First-principles data

[r²SCAN+D3(BJ)] ordered Hf0.8Ti0.2S0.4Se1.6 in #156: heat of formation = -1.56 eV per atom
[r²SCAN+rVV10] niobium diboride (NbB2) in #191, keeping the VB2 lattice: Debye temperature from elastic constants = 1107 K